Formula; System; Method; Remark; Bulk-averaged out-of-plane polar cation–anion offset Δz_bulk [Å]
orthorhombic (Pca2_1) ZrO2(001) ferroelectric capacitor with Re(0001) electrodes at zero bias; abrupt-interface single-domain slab with 8 cation planes, film lattice imposed in plane on hcp Re, zero of polarization at cubic fluorite; r²SCAN+rVV10; not checked against measurements; 0.29